Simulation summary

At the r2SCAN meta-GGA level, the (110) facet of Cs3NaPb4 (Cmcm) shows an ionization energy of 2.34 eV.
According to r2SCAN meta-GGA, the (110) surface of K3SbS4 (I-43m) has an ionization energy of 4.24 eV.
At the r2SCAN meta-GGA level, the (110) surface of α-MnMoO4 (C2/m) shows an ionization energy of 5.36 eV.
At the r2SCAN+rVV10 level, the (112) facet of InAlSb2 (P-4m2) shows an ionization energy of 4.96 eV.
According to r2SCAN+U, the (110) surface of Ni2P2O7 (C2/m) has an ionization energy of 7.57 eV.
At the r2SCAN meta-GGA level, the (101) surface of Li2HgGeSe4 (I-42m) shows an ionization energy of 5.19 eV.
According to r2SCAN meta-GGA, the (100) surface of Ag3Hf2F14 (C2/m) has an ionization energy of 8.16 eV.
According to r2SCAN+rVV10, the (102) surface of Fe2AuGaTe4 (I-42m) has an ionization energy of 4.91 eV.
At the r2SCAN+rVV10 level, the (110) facet of RbLiPbO3 (Cmcm) shows an ionization energy of 5.15 eV.
At the r2SCAN meta-GGA level, the (001) facet of MgZrN2 (I4_1/amd) shows an ionization energy of 4.06 eV.
At the r2SCAN+U level, the (0001) facet of ilmenite-type MgMnO3 shows an ionization energy of 5.84 eV.
According to r2SCAN meta-GGA, the (111) facet of LiTl2GaF6 (Fm-3m) has an ionization energy of 6.23 eV.
According to r2SCAN meta-GGA, the (001) facet of Ba2Ca2As2O (I4/mmm) has an ionization energy of 2.38 eV.
At the r2SCAN+rVV10 level, the (100) surface of HAsO3 (P21/c) shows an ionization energy of 9.44 eV.
At the r2SCAN meta-GGA level, the (100) surface of LiH (Fm-3m) shows an ionization energy of 4.33 eV.
According to r2SCAN+U, the (010) surface of columbite-type NiV2O6 (Pbcn) has an ionization energy of 8.04 eV.
At the r2SCAN meta-GGA level, the (101) facet of YBO3 (Pnma) shows an ionization energy of 5.94 eV.
According to r2SCAN meta-GGA, the (001) facet of Sr2Sn (Pnma) has an ionization energy of 2.58 eV.
At the r2SCAN+rVV10 level, the (010) facet of Sb6O13 (Cm) shows an ionization energy of 5.80 eV.
According to r2SCAN meta-GGA, the (112) facet of CdZnS2 (P-4m2) has an ionization energy of 6.26 eV.
At the r2SCAN meta-GGA level, the (010) facet of KBiW2O8 (C2/c) shows an ionization energy of 5.33 eV.
At the r2SCAN meta-GGA level, the (010) facet of BaSiN2 (Cmce) shows an ionization energy of 1.66 eV.
According to r2SCAN meta-GGA, the (10-10) surface of LiCdSb (P63mc) has an ionization energy of 3.89 eV.
According to r2SCAN+rVV10, the (0001) surface of CdCl2 (R-3m) has an ionization energy of 8.32 eV.